HfZrTi2As2 (Cmcm) / AM05 / density of states within about 0.4 eV of the Fermi energy 0.595 states/eV per atom
ordered Si0.5Sn0.5 (001) (Fmmm), slab thickness 16.4 Å, H-passivated / rev-vdW-DF2 / density of states within about 0.2 eV of the Fermi energy 0.045 states/eV per atom
SrRhAs (P2_13) / mBEEF / density of states within about 0.4 eV of the Fermi energy 0.309 states/eV per atom
HfCoSi (100) (P4/nmm), 5.5 Å thick layer / BEEF-vdW (remark: doubtful: it includes the strain energy of another functional's geometry) / surface energy σ 2.59 J/m^2
B2 NiAl (Pm-3m), Sb substituting for Al, 1 in 16 / r²SCAN+rVV10 / density of states within about 0.4 eV of the Fermi energy 0.398 states/eV per atom
WMo2Co2 (110) (I4mm), 4.4 Å thick layer / HSE06 hybrid DFT (remark: doubtful: it includes the strain energy of another functional's geometry) / surface energy σ 2.96 J/m^2
MgLaPd4In2 (R-3m), Li substituting for Mg, 1 in 4 / HSE06 hybrid DFT / substitution energy 0.34 eV
Zr2MoGe6 (C222) / PET-OMAD-S (machine-learned potential) / G_H 88.09 GPa / isotropic Young's modulus in the Voigt–Reuss–Hill (VRH) scheme 215.2 GPa / Hill-averaged Poisson ratio 0.222 / longitudinal sound velocity v_l (polycrystalline) 5.572 km s⁻¹ / shear sound speed (polycrystalline) 3.332 km s⁻¹ / Debye characteristic temperature from elastic data 430.3 K
Ti2Ga5 (100) (P4/mbm), 13.6 Å thick layer / GGA-PBEsol / work function φ 3.90 eV
Hf3Si2 (101) (P4/mbm), 4.8 Å thick layer / rev-vdW-DF2 / calculated VBM–CBM gap 0.00 eV
MgCu2GeTe4 (I-42m), Hg on the Cu site (HgCu), 1/10 substitution / HSE06 hybrid DFT / calculated widest DOS gap near the Fermi level E_F 0.736 eV / calculated HOMO-LUMO energy gap ΔE_HL 0.000 eV
Ti3In3Al2 (10-10) (P-62m), 12.8 Å thick layer / MS0 / density of states within about 0.2 eV of the Fermi energy 0.616 states/eV per atom
Ba3SiO5 (I4/mcm), Au substituting for Si, 1 in 4 / r²SCAN-L (remark: doubtful: it includes the strain energy of another functional's geometry) / substitution energy 10.74 eV
ScPtZn (Cmcm), neutral Zn self-interstitial (Zn(i)), pure-element reservoirs, 36-atom supercell / r2SCAN meta-GGA / formation energy 1.49 eV
2H-AgAlO2, Nb on the Al site (NbAl), 1/8 substitution / DSH (remark: doubtful) / calculated widest DOS gap near the Fermi level E_F 1.688 eV [experiment: undoped AgAlO2 (β, cristobalite type): band gap 2.95 eV]
Y4CSn2 (I4/mmm), Ga on the Sn site (GaSn), 1/10 substitution / r²SCAN+SOC / substitution energy 1.08 eV
Hf2NbMn3 (P4/mmm) / GGA-PBEsol / density of states within about 0.4 eV of the Fermi energy 1.042 states/eV per atom / spin polarization near the Fermi level -9.48 % / maximum site-projected spin moment 0.317 Bohr magnetons
HgWO4 (C2/c), Ga on the Hg site (GaHg), 1/4 substitution / r²SCAN+D3(BJ) / substitution energy -1.34 eV
ZrS2 (R-3m), free-standing 2D crystal, 2-layer / HSE06+D3 / conduction-band effective mass 0.48 m0
PtI3 (P321) / GGA-PBEsol / density of states within about 0.4 eV of the Fermi energy 0.749 states/eV per atom
In7AlAs8 (R3m), neutral As vacancy (site 4 of 8), 48-atom cell / GGA-PBEsol (remark: doubtful: the moment doesn't fit the electron count, so bands are partly filled on this k-mesh) / net spin magnetisation per cell 0.623 Bohr magnetons / maximum site-projected spin moment 0.052 Bohr magnetons
alpha-Ga2O3 (R-3c) / DD-r²SCANH / calculated widest DOS gap near the Fermi level E_F 5.854 eV / calculated HOMO-LUMO energy gap ΔE_HL 5.854 eV [experiment: band gap 5.1 eV (α, corundum)]
Mo8Co5Ir3 (Fmm2) / GGA-PBEsol / enthalpy of formation -0.12 eV atom⁻¹
brownmillerite Sr2In2O5 (Ima2), Ti on the In site (TiIn) (6-fold site), 1/8 substitution / optB88-vdW (remark: doubtful: it includes the strain energy of another functional's geometry) / substitution energy -4.65 eV